r2SCAN run on Ca2Ni4ZnP3 [P-4m2] finished: nearest neighbours (Ni–P) = 2.23 Å, nearest neighbours (Ni–Zn) = 2.33 Å, nearest neighbours (Ca–P) = 2.99 Å
r2SCAN+rVV10 run on KNiPS4 [P4_2/mnm] finished: nearest neighbours (P–S) = 2.04 Å, nearest neighbours (Ni–S) = 2.19 Å, nearest neighbours (K–S) = 3.27 Å
r2SCAN+rVV10 run on C14H14CoO7 [C2/c] finished: nearest neighbours (H–O) = 0.99 Å, nearest neighbours (H–C) = 1.08 Å, nearest neighbours (C–O) = 1.27 Å, nearest neighbours (C–C) = 1.38 Å, nearest neighbours (Co–O) = 1.99 Å
r2SCAN+U+rVV10 run on NiUCl6 [C2/m] finished: nearest neighbours (Ni–Cl) = 2.41 Å, nearest neighbours (U–Cl) = 2.61 Å